At the DFT (r2SCAN) level, Ca3SnPb2Se6 (space group C2/m) shows a Pb–neighbour distance averaged over the 6 closest atoms of 3.037 Å and a Sn–neighbour distance averaged over the 6 closest atoms of 2.992 Å.
At the optB88-vdW level, VMnIn (space group I4mm) shows a calculated energy gap of 0.00 eV.